We ran HSE06 on a neutral missing Sc atom (v(Sc)) in Ba3Sc2NbO9 in #164 (30-atom cell, μ_i = μ_i(pure element)) (remark: doubtful: it includes the strain energy of another functional's geometry) and found that its formation energy is 16.95 eV.